DFT results

formula, symmetry, case, method, shortest interatomic distance d(Al–As) at the highest stress for pairs that were neighbours before straining [Å], d_max(Al–As) at peak stress over pairs that are neighbors at zero strain [Å]
AlAs (aluminium arsenide), F4̄3m, "in tension along [100], other stresses relaxed", r²SCAN, 2.69, 2.69